Calculated properties

Formula; Symmetry; Method; Remark; Mixing energy relative to TiCo2Al and NbCo2Al in the Fm-3m structure [meV atom⁻¹]
TiNb3Co8Al4 intermetallic; Pm-3m; AM05; doubtful: it includes the strain energy of another functional's geometry; 3.664
TiNbCo4Al2 intermetallic; P4/mmm; MACE-MPA-0 (machine-learned potential); -; -4.734